[LDA (VWN)] tetragonal PtRu₂W in P4/mmm: density of states within about 0.4 eV of the Fermi level = 0.617 states/eV per atom
[DFT-PBEsol] tetragonal Al₂CuPt₂FeTi₂ in P-4m2: density of states within about 0.4 eV of the Fermi level = 0.527 states/eV per atom, spin polarisation near the Fermi level = 20.43 %, largest spin moment on one atom = 1.526 μB